First-principles data

Q: What does rev-vdW-DF2 give for Y<sub>8</sub>CN<sub>3</sub> (R-3m, no. 166)?
A: The ρ<sub>calc</sub> is 5.04 g/cc, the ΔE vs. competing phases is 36 meV/atom and the DOS(E<sub>F</sub>) is 0.77 per eV per atom.

Task: estimate the r²SCAN+U result for V<sub>13</sub>ZnO<sub>18</sub> (P1, no. 1).
Answer: ρ<sub>calc</sub> 4.84 g/cc and ΔE vs. competing phases 92 meV/atom

Q: What does r2SCAN give for MgBa<sub>2</sub>H<sub>6</sub> (P-3m1, no. 164)?
A: The ρ<sub>calc</sub> is 3.99 g/cc, the ΔE vs. competing phases is -23 meV/atom and the E<sub>coh</sub> is 2.77 eV atom⁻¹.

Q: What does PBEsol give for Mo<sub>2</sub>S<sub>3</sub> (molybdenum sesquisulfide) (P2<sub>1</sub>/m, no. 11)?
A: The ρ<sub>calc</sub> is 6.01 g/cc, the ΔE vs. competing phases is 56 meV/atom and the DOS(E<sub>F</sub>) is 0.45 per eV per atom.
Experimentally, it has a density of 5.91 g/cm³ (monoclinic).